When a C atom (in a molecule with no bond to the surface; bonded to O and 2 C) of intact adsorbed acetone on amorphous SiO2 with 4.1 OH per nm² (coverage 0.69 per nm²) is calculated with r²SCAN ΔSCF on r²SCAN+rVV10 geometries (remark: its lab check passed, but had no case like this; one small patch, and a learned potential made the glass; the surface is metastable, as it has a lower form; at best metastable, as a reacted form is lower; less sure, as electrons probably drifted into a level that the hole pulls down), the BE(C 1s) relative to E_vac of the surface prior to adsorption (single-line experimental calibration) is 294.24 eV. When a C atom (bonded to N and 2 C; one of 2 alike) of intact adsorbed benzotriazole on amorphous HfO₂ surface at a coverage of 6.7 OH per nm² (at a coverage of 0.84/nm²) is calculated with HSE06 ΔSCF on r²SCAN+rVV10 geometries (remark: its lab check passed, but had no case like this; one small patch, and a learned potential made the glass), the BE(C 1s) relative to E_vac of the surface prior to adsorption (single-line experimental calibration) is 290.73 eV. When a C atom (in C8H20N2Si; bonded to 3 H and C; C-C 1.53 Å; one of 3 alike) of reacted SiH2(NHtBu)2 (split into C8H21N2Si (on Ru) and H (on Ru)) on adsorbate-free Ru(0001) (at a coverage of 0.63/nm²) is calculated with PBEsol ΔSCF on r²SCAN+rVV10 geometries (remark: its lab check passed, but had no case like this; other products may be lower; a charge-transfer final state, so the main line may lie higher), the C 1s core-level binding energy relative to EF (calibrated against one experimental peak) is 284.63 eV. We ran RPBE ΔSCF on r²SCAN+rVV10 geometries on a C atom (bonded to F and 2 C; one of 2 alike) of intact adsorbed hexafluorobutadiene on Mo(110), with half a layer of O in threefold hollows (2×1) (coverage 0.89 per nm²) (remark: its lab check passed, but had no case like this; a bond of the surface opens) and found that its C 1s core-level binding energy relative to EF (calibrated against one experimental peak) is 286.14 eV. When a C atom (in C2H6In; bonded to 3 H and In; one of 2 alike) of the adsorbed product of the step O-H* + InMe3 → O-InMe2* + CH4 on hydroxylated α-Al₂O₃(0001) surface with 15.3 bridging OH groups per nm² (at a coverage of 0.73/nm²) is calculated with PBEsol ΔSCF on r²SCAN+rVV10 geometries (remark: its lab check passed, but had no case like this; the product may have lower forms), the BE(C 1s) relative to E_vac of the surface prior to adsorption (single-line experimental calibration) is 288.28 eV.